Simulation summary

2H-MoS₂, hydrogen interstitial (Hᵢ), M_tot = 0 μ_B at q = +1, M_tot = 1 μ_B at q = 0
functional: r²SCAN
remark: such energies were too low in their lab check
vertical photoionisation energy for electron release from charge state 0: 0.92 eV
vertical transition energy for radiative hole capture, initial charge state 0: 0.07 eV